Calculated properties

[DFT-PBEsol] ZnCdSeTe [Pmm2, orthorhombic]: hole effective mass (harmonic mean over directions) = 0.153 m_0
[DFT (LDA)] MnNi2Cu [Cmmm] (remark: doubtful): mean density of states in a window of roughly ±0.4 eV centred on EF = 0.886 states/eV per atom
[DFT-PBE] ScTaO4 [P-4m2]: hole effective mass (harmonic mean over directions) = 1.305 m_0
[DFT (LDA)] PdAl2Ge2 [P-3m1, trigonal]: mean density of states in a window of roughly ±0.2 eV centred on EF = 0.332 states/eV per atom
[DFT (LDA)] Nb3WNi4Si4 [Pm, monoclinic], under biaxial strain of -2.4% in the (001) plane: mean density of states in a window of roughly ±0.4 eV centred on EF = 0.582 states/eV per atom, strain-induced change in total energy = 19.13 meV/atom, mean in-plane stress σ∥ (positive = tensile) = -10.17 GPa
[GW (G0W0@PBE)] cubic lithium bismuthide [Fm-3m, cubic]: calculated Eg^dir = 1.705 eV
[DFT-PBEsol] NbWAl6 [Cmmm]: E_f = -0.27 eV atom⁻¹
[DFT-PBEsol] manganese disulfide [Fd-3m, cubic], moments aligned ferromagnetically: net magnetic moment μ = 0.93 μB/atom
[LAK] Ti2MoCN2 [P3m1, trigonal] (remark: doubtful: it includes the strain energy of another functional's geometry): E_f = -1.09 eV atom⁻¹
[LAK] Cd2BiTaO6 [R-3], -3% biaxial strain in the (0001) plane: conduction-band effective mass = 0.52 m_0
[DFT-PBEsol] NbWO4 [Cmmm, orthorhombic]: volume = 11.3 Å³ per atom
[DFT-PBE] Mn5Cu4As4 [C2/m, monoclinic]: E_f = -0.02 eV atom⁻¹
[B3LYP] Cd3ZnS4 [P-43m]: calculated Eg^dir = 2.534 eV
[rev-vdW-DF2] HfPtS4 [P2/m, monoclinic], under biaxial strain of -3.6% in the (100) plane: hole effective mass (harmonic mean over directions) = 0.584 m_0, mean in-plane stress σ∥ (positive = tensile) = -5.789 GPa
[MACE-MPA-0 (machine-learned potential)] PbTi2SiO6 [P4/mmm]: volume = 12.1 Å³ per atom
[DFT-PBE] Ga2AlN3 [Cm, monoclinic], under biaxial strain of -1.5% in the (100) plane: lattice parameter a = 11.84 Å, unit-cell edge length b = 3.140 Å, c-axis length = 7.455 Å, crystallographic density Dx = 5.166 g cm⁻³, average nearest-neighbour interatomic distance = 1.918 Å, shortest N–X distance (X in the first shell) = 1.895 Å
[SevenNet-l3i5 (machine-learned potential)] Sr2SnRuO6 [P4/mmm, tetragonal]: wavenumber of the lowest-lying optical phonon at the Brillouin zone centre (negative if imaginary) = -168.0 cm⁻¹
[SevenNet-l3i5 (machine-learned potential)] ZrHf3Si8 [Cm]: volume = 16.5 Å³ per atom
[DFT-PBEsol] PbSbCl [P3m1, trigonal]: crystallographic density Dx = 6.472 g cm⁻³, average nearest-neighbour interatomic distance = 3.022 Å, lattice parameter a = 4.538 Å, c-axis length = 5.241 Å, average distance from the Pb site to its 6 nearest neighbors = 3.083 Å
[DFT (r2SCAN)] HfW2MoN4 [P-3m1], +2.4% biaxial strain in the (11-20) plane: lattice parameter a = 2.926 Å, c-axis length = 11.87 Å, crystallographic density Dx = 13.45 g cm⁻³, average nearest-neighbour interatomic distance = 2.220 Å, shortest Mo–X distance (X in the first shell) = 2.224 Å, maximum first-shell bond length around molybdenum = 2.232 Å
[hybrid DFT (HSE06)] Cd2OTe [P3m1, trigonal]: calculated E_gap = 0.00 eV
[SevenNet-0 (machine-learned potential)] SrCaPd4As4 [C2/m, monoclinic]: E_f = -0.77 eV atom⁻¹
[optB86b-vdW] Pb2TiHfO6 [P4/mmm]: calculated Eg^dir = 2.340 eV
[DFT-PBEsol] Zn4SeS3 [P-43m, cubic], external pressure of 5 GPa (remark: without LO-TO splitting): highest optical phonon frequency at Γ = 339 cm⁻¹